Simulation summary

Task: estimate the r2SCAN result for a Zn atom (neighbours O at 1.88, 1.89 and 1.89 Å; nearest metal In at 3.08 Å; 2.48 Å from the defect) at an O vacancy (charge +1; the missing O was bonded to 1 In and 3 Zn; nearest metals In at 2.0 Å, Zn at 2.4 Å, Zn at 2.5 Å, Zn at 2.7 Å and Zn at 3.7 Å) in a-In–Ga–Zn–O with cation ratio In:Ga:Zn = 5:1:6 (remark: a learned potential made the glass; this form is never the stable one in HSE06).
Answer: net s spin on the atom (in its PAW sphere) -0.002 electrons, net p spin on the atom (in its PAW sphere) 0.002 electrons and net d spin on the atom (in its PAW sphere) 0.009 electrons

Q: What does r2SCAN give for a freestanding 1.85 nm thick membrane with (0001) surface orientation, made of WC (P$\bar{6}$m2) (13 atomic layers, both faces W-terminated, 300 K, current along [11-20], by projection on atomic spheres)?
A: The share of the ballistic conductance (layer 1 from the top, W) is 24.2 %, the share of the ballistic conductance (layer 2 from the top, C) is 2.8 %, the share of the ballistic conductance (layer 3 from the top, W) is 9.4 %, the share of the ballistic conductance (layer 4 from the top, C) is 1.1 %, the share of the ballistic conductance (layer 5 from the top, W) is 7.8 % and the share of the ballistic conductance (layer 6 from the top, C) is 0.8 %.

Q: What does BEEF-vdW on rescaled rev-vdW-DF2 geometries give for P in place of one Co atom in the top plane of the ferromagnetic Co(0001) surface (remark: the same calculation in rev-vdW-DF2 missed its lab check on pure metals)?
A: The substitution energy (P taken from gaseous PH3 minus 3/2 H2, Co returned to ferromagnetic solid Co) is -1.60 eV and the segregation energy (from the like site 4.0 Å deep, negative if this site is favored) is -0.98 eV.

Q: What does RPBE give for the Σ3 (111)[1$\bar{1}$0] symmetric tilt CSL boundary in CsCl-type RuAl with Ru substituted by Cu (one solute atom per 0.62 nm²) (remark: not checked against measurements; the fracture surfaces are metastable)?
A: The Rice-Wang change in the work of separation per solute atom (negative if embrittling) (solute at its most stable site on either fracture surface) is -1.48 eV.

Task: estimate the PBEsol + Landauer transport result for high-Σ asymmetric grain boundary in fcc Cu (Σ75, 52.2°, planes (3 $\bar{4}$ 0)/(2 $\bar{1}$1 10)) with interstitial C (site ranked 2 of 70 from the most stable by a learned potential, 1.04 solute atoms per nm²) (remark: the same calculation in r2SCAN missed its lab check on pure metals' clean boundaries).
Answer: specific resistance added to the clean boundary's 0.095 fΩ m², specific resistance 0.290 fΩ m², mean electron reflection probability 25.3 % and Landauer conductance per area 0.8732 ×10¹⁵ S/m²

Q: What does r2SCAN ΔSCF on r2SCAN+rVV10 geometries give for an O atom (bonded to C, and to Si of the surface) of intact adsorbed butanal on non-crystalline Si$_{3}$N$_{4}$ functionalized with NH$_{2}$ at 4.3 groups/nm² and NH at 4.3 groups/nm² (coverage 0.86 per nm²) (remark: its lab check passed, but had no case like this; one small patch, and a learned potential made the glass; the surface is metastable, as it has a lower form; at best metastable, as a reacted form is lower)?
A: The core-level O 1s binding energy (from the vacuum level of the adsorbate-free surface, calibrated to one measured line) is 535.11 eV.

Task: estimate the PBE0-D3(BJ)//ωB97X-D3(BJ) result for the gas-phase dissociation BMe2(OAc) → BMe(OAc) + CH3 (remark: not checked against measurements).
Answer: bond dissociation energy at 0 K 3.38 eV

Task: estimate the ωB97M-V//ωB97X-D3(BJ) result for the gas-phase dissociation Co(CO)2(NO)(CNMe) → Co(CO)2(NO) + CNMe (CNMe: methyl isocyanide) (remark: not checked against measurements; spin-contaminated).
Answer: bond dissociation energy at 0 K 1.39 eV